{"compound": "O vacancy with added F near the interface of SiO2 on the polar faces of 4H-SiC", "system": "in a-SiO2 0.9 Å from interface 1, the Si-face 4H-SiC(0001)/a-SiO2 interface", "method": "HSE", "remark": "one site in one model; this method missed its lab check", "isotropic Si-29 hyperfine coupling constant of the atom with the largest spin density, charge state 0 [MHz]": -101.7}